First-principles data

crystal  space group  case  method  remark  result
Chevrel-phase Mo<sub>6</sub>S<sub>8</sub>U  -  under biaxial strain of +3% in the (10-10) plane, other dimensions fixed  SOGGA11  -  electronic DOS in a window of about ±0.4 eV centered on the Fermi energy 0.540 states/eV per atom; spin polarisation near the Fermi level 62.96 %; largest local magnetic moment (spin contribution) 2.244 Bohr magnetons
Se<sub>8</sub>V<sub>9</sub>  P1, triclinic  -  hybrid DFT (HSE06)  -  electronic DOS in a window of about ±0.4 eV centered on the Fermi energy 0.316 states/eV per atom
Ag<sub>12</sub>Cr<sub>2</sub>Mo  I4/m, tetragonal  -  MVS  -  electronic DOS in a window of about ±0.4 eV centered on the Fermi energy 0.496 states/eV per atom; spin polarisation near the Fermi level 21.94 %; largest local magnetic moment (spin contribution) 4.012 Bohr magnetons
CuMn<sub>2</sub>Ni<sub>2</sub>Pd  I4mm, tetragonal  -  DFT-PBEsol  -  electronic DOS in a window of about ±0.4 eV centered on the Fermi energy 0.606 states/eV per atom; spin polarisation near the Fermi level -1.67 %; largest local magnetic moment (spin contribution) 3.580 Bohr magnetons; energy relative to the I4/mmm ordering with 67% unlike pairs 3.246 meV atom⁻¹
CdFeIn<sub>5</sub>  Ama2, orthorhombic  -  DFT (r2SCAN)  -  electronic DOS in a window of about ±0.4 eV centered on the Fermi energy 0.512 states/eV per atom; spin polarisation near the Fermi level -22.46 %; largest local magnetic moment (spin contribution) 2.833 Bohr magnetons
C<sub>2</sub>Hf<sub>7</sub>N<sub>2</sub>Si  Pmm2, orthorhombic  -  SCAN  -  electronic DOS in a window of about ±0.4 eV centered on the Fermi energy 0.454 states/eV per atom
AuFe<sub>8</sub>  Immm, orthorhombic  without spin polarization  DFT-PBEsol  doubtful: the cells may differ in a second way, such as a distortion that only some of them made, so their differences needn't come from the stated change  electronic DOS in a window of about ±0.4 eV centered on the Fermi energy 1.553 states/eV per atom; energy difference E − E(FM start) 91.49 meV per Fe atom
Pd2AlGe  P21/c  on the lattice of Pd2AlSn  hybrid DFT (HSE06)  -  electronic DOS in a window of about ±0.4 eV centered on the Fermi energy 0.259 states/eV per atom